DFT results

Zn2GaO2N [No. 36] by r2SCAN -> crystal density 5.81 g/cm³, signed distance to the hull of all other phases (positive above) 18 meV per atom, cohesive energy 3.98 eV atom⁻¹
Cu2Sb-type MnAlGe [P4/nmm] by a learned potential, quasi-harmonic to first order, on a structure that the potential relaxed and DFT didn't -> thermal expansion coefficient along the c axis at 300 K from a machine-learned potential 9.9 ×10⁻⁶ K⁻¹
SbAs3Te6 (010) [No. 8] by r2SCAN -> surface energy σ 0.3 J m-2
Li2SnSe3 [No. 9] by r2SCAN+rVV10 -> modulus of elasticity in shear 12 GPa, Young modulus 33 GPa
Sc2SiS [No. 141], temperature: 300, grain: 20 by r2SCAN+rVV10 -> 4-phonon to total scattering rate ratio for heat-carrying modes (phonon BTE, r2SCAN, 300 K) 11.0 %, phonon mean free path at which the normalized cumulative κL reaches 0.5 (BTE with r2SCAN, T = 300 K) 44.1 nm
Ti3Al2O [No. 213] by r2SCAN -> atomic volume 14 A^3/atom
Sr3(BO3)2 [R-3c] by r2SCAN -> r2SCAN-BTE κl ∥ a at 300 K 1.41 W/mK, lattice thermal conductivity along the b axis at 300 K (BTE, r2SCAN) 1.41 W/mK, lattice thermal conductivity along the c axis at 300 K (BTE, r2SCAN) 1.25 W/mK, phonon mean free path at which the normalized cumulative κL reaches 0.5 (BTE with r2SCAN, T = 300 K) 2.0 nm, direction-averaged phonon thermal conductivity of the isotopically pure crystal at 300 K from the Boltzmann transport equation with r2SCAN 1.46 W/mK, 4-phonon to total scattering rate ratio for heat-carrying modes (phonon BTE, r2SCAN, 300 K) 24.9 %
ZrMo7 (101) [No. 123] by r2SCAN -> surface energy σ 3.0 J m-2
ScHf3N4 [Pm-3m] by r2SCAN -> modulus of elasticity in shear 185 GPa, Young modulus 451 GPa
CaPdSn [No. 62] by r2SCAN+rVV10, with independent particles -> thin-film extinction coefficient (k) at λ = 365 nm 2.26, film n at 365 nm 1.60
Rb2InGe4As7 [No. 8] by r2SCAN -> crystal density 4.54 g/cm³, signed distance to the hull of all other phases (positive above) 38 meV per atom, cohesive energy 3.09 eV atom⁻¹
GdGaCl [P-3m1] by HSE06 -> computed minimum direct energy gap 0.45 eV
Li4Mn3Fe(BO3)4 [No. 1] by HSE06, on the structure from r2SCAN+U -> ε∞ 3.00
Bi4O4Se3 [No. 8] by r2SCAN+rVV10 -> compression modulus 76 GPa
Ti2WIn [No. 123] by r2SCAN -> computed E_gap 0.0 eV
InSbTe3 (10-14) [No. 160] by r2SCAN+rVV10 -> surface energy σ 0.4 J m-2
Na2GeO3 (sodium metagermanate) [No. 36] by HSE06 -> computed minimum direct energy gap 5.16 eV
CaRhCu [Imma] by r2SCAN -> net spin moment 0.0 μB/atom
CaV4O10 [No. 25] by HSE06 -> mean free path above which phonons carry half of the heat at 300 K (Boltzmann transport, HSE06) 13.3 nm, four-phonon scattering fraction for heat-carrying phonons at 300 K (BTE, HSE06) 16.5 %, HSE06 lattice thermal conductivity for 50 nm grains normalized to the bulk value at 300 K 68.9 %
ZnGaSnSb3 [No. 44] by r2SCAN+rVV10 -> compression modulus 51 GPa
MnTi2F9 [Cc] by r2SCAN+U -> modulus of elasticity in shear 20 GPa, Young modulus 42 GPa
descloizite (lead zinc vanadate hydroxide) by r2SCAN+U -> formation enthalpy -1.9 eV atom⁻¹
In5Te6 [R-3m] by r2SCAN+rVV10 -> compression modulus 35 GPa
CuZnAuSiTe4 [No. 82] by r2SCAN+rVV10 -> compression modulus 59 GPa
LiTlSe [No. 129] by r2SCAN+rVV10 (remark: with spin-orbit coupling) -> signed distance to the hull of all other phases (positive above) 42 meV per atom
LiCrBr4 [No. 10] by r2SCAN+rVV10 (remark: the magnetic order is undecided) -> net spin moment 0.5 μB/atom
CuZn2AlTe4 [No. 121] by r2SCAN's bands fitted to HSE06's (with spin-orbit coupling) -> energy gap Eg of the band structure used, at the HSE06+SOC level 2.03 eV
Y3As2S [Immm], (103) surface by r2SCAN+rVV10 -> surface energy σ 0.9 J m-2
PbLa2S4 [No. 122] by HSE06 -> computed minimum direct energy gap 3.07 eV
Ba4Bi3 (211) [No. 220] by r2SCAN+rVV10 -> surface energy σ 0.6 J m-2
Ba3TiO5 [I4/mcm] by r2SCAN -> net spin moment 0.0 μB/atom
Co2CuGe2 [No. 51] by r2SCAN -> atomic volume 13 A^3/atom